| crystal | space group | case | theory | remark | result |
|---|---|---|---|---|---|
| amorphous In-Zn oxide (In:Zn = 1:2) | - | O atom (bonded to 2 In and 2 Zn; 2.53 Å from the defect) at interstitial H (charge +1; as a hydroxyl; nearest metals Zn at 2.3 Å, In at 2.5 Å, In at 2.6 Å, In at 2.8 Å and In at 2.9 Å) | LAK on r²SCAN geometries | such values missed their lab check; a learned potential made the glass | ¹⁷O QCC (C_Q) 2.23 MHz |
| amorphous indium gallium zinc oxide with an atomic ratio of In:Ga:Zn = 4:2:3 | - | O atom (bonded to 1 In, 1 Ga and 2 Zn; 3.23 Å from the defect) at an O vacancy (charge 0; the missing O was bonded to 2 In and 2 Zn; nearest metals Zn at 1.8 Å, In at 1.9 Å, Zn at 2.1 Å, In at 2.4 Å and Ga at 3.4 Å) | LAK on r²SCAN geometries | such values missed their lab check; a learned potential made the glass | ¹⁷O QCC (C_Q) -1.98 MHz |
| TiN(111) with a full NH adlayer extending the nitrogen sublattice | - | Zn atom (in C2H5Zn; bonded to C, and to 3 N of the surface) of the adsorbed product of the step N-H* + ZnEt2 → N-ZnEt* + C2H6, surface coverage 1.08 nm⁻² | r²SCAN ΔSCF on r²SCAN+rVV10 geometries | not checked against measurements; an idealized termination; the product may have lower forms; the hole is probably overscreened in this small cell | work-function-corrected Zn 2p3/2 core-level shift relative to Zn bonded to 2 C in gaseous ZnEt2 (adsorbate-free surface Φ added) -4.16 eV; final-state (screening) part of the Zn 2p3/2 shift (relative to Zn bonded to 2 C in gaseous ZnEt2, after adding the adsorbate-free surface's work function) -2.32 eV |
| Cu(hfac)(cod) adsorbed on Al-terminated θ-CuAl2(001) precovered with 3.8 C2H5 per nm² | - | 1.83 nm² cell, cod: 1,5-cyclooctadiene, hfac: hexafluoroacetylacetonate | rev-vdW-DF2 | the layer rearranges into a higher form than its reference, and a lower one may exist; an adsorbed state may be short-lived; it may split as it lands | q_ads (Bader) -2.37 e; adsorption-induced work function shift Δφ -0.10 eV; top harmonic vibrational frequency of the adsorbed species 3107 cm^-1 |
| reactant complex of the gas-phase protolysis Ta((CH3)3CN)(N(CH3)2)3 + CH3CH(CH3)OH → Ta(CH3CH(CH3)O)((CH3)3CN)(N(CH3)2)2 + HN(CH3)2 | - | multiplicity: singlet | r²SCAN-D4//ωB97X-D3(BJ) | not checked against measurements | 298 K enthalpy referenced to the isolated reactants -32.5 kJ/mol |
| amorphous indium gallium zinc oxide with an atomic ratio of In:Ga:Zn = 1:2:1 | - | O atom (neighbours Ga at 1.81 Å (which has 4 O), In at 2.01 Å (5 O), Zn at 2.48 Å (5 O)), quenched structure 6, no defects | HSE06 ΔSCF on r²SCAN geometries | not checked against measurements; a learned potential made the glass | O 1s core-level shift (CLS) from the mean O binding energy in the pristine film -0.62 eV |
| GaN | - | Mn-for-Ga substitution next to a B-for-Ga substitution, charge +1, spin 3/2, about C1 symmetry, nucleus: Ga with 4 N at 1.93 to 2.01 Å, 3.17 Å from the atom with the most spin | DD-PBE0 on HSE06 geometries | the isotropic part lacks core polarization | Fermi contact term for ⁶⁹Ga 19.1 MHz; ⁶⁹Ga anisotropic hyperfine parameter b (A∥ = a + 2b) 1.17 MHz |
| β-Si3N4(0001) terminated with 6.0 NH2 and 6.0 NH groups per nm² | - | reaction N-InMe(NH2)* + NH3 → N-In(NH2)2* + CH4 (co-reactant's ligand exchange; following N-H* + InMe3 → N-InMe2* + CH4 and then N-InMe2* + NH3 → N-InMe(NH2)* + CH4; the grafted In is bonded to one N and two NH2 of the surface), calculated in a cell of 1.50 square nanometers | r²SCAN+rVV10 | - | ΔE_ZPE for the forward barrier from the adsorbed state -0.14 eV; zero-point energy correction to the transition-state energy relative to the separated reactants -0.06 eV; ZPE correction to the pre-reaction adsorption energy 0.08 eV; vibrational zero-point energy of the separated products relative to the separated reactants 0.01 eV |
| cubic diamond (C) | - | Sr on a lattice site, +1 charge state with 3 unpaired e⁻ | GGA-PBEsol | from a small supercell, whose images affect the defect strongly | d(Sr–C) to the closest C atom 2.04 Å; Sr–C stretching force constant for the nearest C atom 21.3 eV/Å²; strontium–carbon separation for the 2nd through 4th closest neighboring carbon atoms 2.04 Å; bond-stretching force constant between strontium and each of its 2nd to 4th closest carbon atoms 19.3 eV/Å² |
| adsorbate-free Rh(111) | - | band of the antisymmetric N-H stretch of NH2 bonded to two Rh (2 modes per cell) at the reacting site after the step N2H4 → NH2* + NH2* (N2H4 dissociates at its N-N bond), cell covering 1.0 square nanometres | r²SCAN+rVV10 | the product may have lower forms | mean bond distance of the stretching bonds 1.017 Å; bond-projected interatomic force constant in Cartesian coordinates 39.6 eV/Å² |
| amorphous oxide of Ga and Zn in the atomic ratio 5:1 | - | Ga atom (bonded to 6 O at 1.89 to 2.11 Å), quenched structure 5, no defects | HSE06 on r²SCAN geometries | such values missed their lab check; a learned potential made the glass | NQCC C_Q for Ga-71 18.0 MHz |
| fluorinated monoclinic HfO2(-111) surface with 18.3 F atoms per nm² | - | one impact of a neutral 25 eV Ar atom, angle of incidence 75° (normal = 0°), 0.66 Å from F 1.8 Å above the top and 1.29 Å from F 1.0 Å above the top, 0 K, depth below the topmost host atom, negative for positions above it | r²SCAN molecular dynamics | one trajectory, not a mean | ΔPE at 1.2 fs -0.01 eV; ΔPE at 7.1 fs 0.03 eV; ΔPE at 13 fs 0.14 eV; ΔPE at 18.9 fs 0.24 eV; ΔPE at 24.9 fs 0.19 eV; ΔPE at 30.8 fs 0.09 eV |
| pre-reactive complex for gas-phase ligand exchange between MoI4 and BCl3 to form MoClI3 and BCl2I | - | on the triplet surface | PBE0-D3(BJ)//ωB97X-D3(BJ) | not checked against measurements | 298 K enthalpy referenced to the isolated reactants -13.6 kJ/mol |
| pristine InP(110) | - | Cl atom (in ClH2Si; bonded to Si) of reacted SiH2Cl2 (split into ClH2Si (on P) and Cl (on In)), surface coverage 0.68 nm⁻² | PBEsol ΔSCF on r²SCAN+rVV10 geometries | not checked against measurements; other products may be lower | Cl 2p3/2 BE shift (reference: Cl attached to Si in SiH2Cl2 vapor) -1.64 eV |
| halite-type GaN with iron replacing 4.17% of the host cations | - | zero external stress, random alloy modelled by one Ga46Fe2N48 SQS | HSE06 on r²SCAN+rVV10 geometries | not checked against measurements | VBO vs. wurtzite phase, anion-site alignment 0.25 eV; E_CBM − E_CBM(wurtzite), aligned at the anions -1.12 eV |
| fluorinated m-ZrO2(-111) with 18.0 F/nm² | - | reaction Zr(OCH3)* + F* + CH3OH(g) → Zr(OCH3)2* + HF(g) at a top Zr atom (originally bonded to 6 F; already out on the surface, 6.4 Å from its lattice site), rebuilt surface, 1.33 nm² simulation cell | RPBE//r²SCAN+rVV10 | not checked against measurements; includes a rearrangement of the surface; the surface has many rebuilt forms, and lower ones may exist; the surface is metastable, as it has a lower form | ligand uptake energy (negative = exothermic) 0.56 eV |
| organosilica glass (SiCOH) with Si:CH3 = 3:1 (model composition Si30C10O55H30) | - | reaction Si-CH3 + HBr → Si-Br + CH4 of one molecule with one Si-CH3 bond, saddle-point configuration for scission of one 1.83 Å bond selected as typical, 3 O and 1 C on the attacked Si, 3 H and 1 Si on the outgoing C, whose other bonds start at 110°, 111° and 111° to it | r²SCAN+rVV10 | the glass is a bond-switching model | imaginary wavenumber ν̃‡ with the spectator glass atoms fixed 396 cm^-1; Si–C distance for the scissile bond (attacked to departing atom) 2.17 Å; Si(attacked)–Br(molecule) distance 3.03 Å; r(Br_mol···H_transferred) 1.92 Å; distance of the transferred hydrogen atom from the leaving carbon atom 1.26 Å |
| amorphous InGaZnO4 with a surface OH concentration of 6.9 per nm² | - | reaction O-H* + O-WCl4* → (O)2WCl3* + HCl (later ligand exchange; following O-H* + WCl5 → O-WCl4* + HCl; the grafted W is bonded to one O and one OH of the surface), cell cross-section 1.16 nm² parallel to the surface | rev-vdW-DF2//r²SCAN+rVV10 | r2SCAN+rVV10 missed its lab check on barriers; charge probably enters the slab's conduction band, so it's sensitive to the k-mesh and method; may be largely strain; one patch of a glass that a learned potential made; other bonds change too; the reference surface relaxed to a lower form; the saddle covers only part of the step; the starting fragment isn't quite the equation's | overall energy barrier including desorption (largest rise from any state to a later one) 0.76 eV |
| R3m-structured InGaZnO4 with 7.7×10²⁰ W atoms per cubic centimeter in place of 6.25% of its Ga atoms | - | Ga and Zn in separate layers, periodic neutral dopants, undoped r2SCAN lattice, site symmetry 3m, no SOC | r²SCAN | the same calculation in HSE06 missed its lab check; another form is close in energy, and other methods may prefer it | shift of the absorption onset to higher energy on filling the rigid bands of the undoped host with as many electrons 1.005 eV; rigid-band conductivity effective mass of the pure host at the same free-electron density 0.391 m_0; rigid-band unscreened plasma energy of the pristine host at equal electron density 1.64 eV |
| NiAl | Pm-3m | Y on Al's site | PBEsol on r²SCAN geometries | not checked against measurements | dissolution energy of Y with elemental bulk Y and Al as reference states 1.98 eV |
| F-terminated amorphous SiO2 (4.1 F nm⁻²) | - | C atom (bonded to H and 2 N; C-N 1.32 to 1.33 Å) of intact adsorbed 1,2,4-triazole, surface coverage 0.69 nm⁻² | r²SCAN ΔSCF on r²SCAN+rVV10 geometries | not checked against measurements; one small patch, and a learned potential made the glass; the surface is metastable, as it has a lower form | core-level C 1s binding-energy shift (relative to C bonded to H and 2 N in gaseous triazole, 1.32 and 1.34 Å from its heavy neighbours) 0.91 eV; initial-state part of the C 1s shift (relative to C bonded to H and 2 N in gaseous triazole, 1.32 and 1.34 Å from its heavy neighbours) 1.81 eV; final-state (screening) part of the C 1s shift (relative to C bonded to H and 2 N in gaseous triazole, 1.32 and 1.34 Å from its heavy neighbours) -0.90 eV |
| 4H-SiC | - | Ca-for-Si substitution, 4H polytype, charge +1, spin 3/2, on the quasi-cubic site of Si, about Cs symmetry, nucleus: Si with 4 C at 1.83 to 1.89 Å, 3.85 Å from the atom with the most spin, mean of 4 alike | HSE | a state with opposed spins is lower; the ground state is unsure; the isotropic part lacks core polarization | smallest-magnitude principal value of the ²⁹Si hyperfine tensor 7.24 MHz; ²⁹Si principal hyperfine coupling constant (intermediate in magnitude) 7.68 MHz; silicon-29 hyperfine interaction along the principal axis of strongest coupling 7.98 MHz |
| reaction CH2CHCH* → CHCHCH* + H* on Ni-terminated δ-Ni2Si(100) (axes b < a < c) precovered with 15.3 Si per nm² | - | 1.05 nm² of surface per periodic cell | optB88-vdW//rev-vdW-DF2 | the same calculation in rev-vdW-DF2 missed its lab check on clean surfaces' barriers | reverse activation energy relative to the separately adsorbed products 1.37 eV; ΔE_TS relative to the clean surface (gas-phase reference for both) 0.44 eV |
| AlP | F-43m | cadmium on the aluminum sublattice at the P-core 30° Shockley partial dislocation, Burgers vector 1/6⟨112⟩, line along ⟨110⟩, glide plane (111), core structure: glide set, with its core atoms paired along the line, one defect per 15.5 Å of line | HSE06 on r²SCAN geometries | not checked against measurements | equilibrium charge state q at the dislocation core for E_F = E_VBM + E_g/2 -1 e; lowest-formation-energy charge state in the bulk crystal, E_F at midgap -1 e; ε(0/-1) − E_VBM in the bulk 0.32 eV |